Computed values

Compound & Space group & System & Method & Result \\
\hline
YWN3 (yttrium tungsten nitride) & C2/c, No. 15 & (001) surface, 8.7 Å film & PET-MAD-S 1.6 (machine-learned potential) & surface energy 1.82 J/m2 \\
LaRh6Si3Sb & P-6m2 & Ge substituting for Si, 1 in 9 & r²SCAN+SOC & density of states N(E) averaged over approximately EF ± 0.4 eV 0.398 states/eV per atom \\
intermetallic MgLaCoAl2 & P4/mmm, No. 123 & Ni_Co, 1 in 8 & r²SCAN+rVV10 & density of states N(E) averaged over approximately EF ± 0.4 eV 0.390 states/eV per atom \\
intermetallic Hf3Fe2In3 & P31m, No. 157 & Zn_In, 1 in 9 & HSE06 & density of states N(E) averaged over approximately EF ± 0.4 eV 0.555 states/eV per atom \\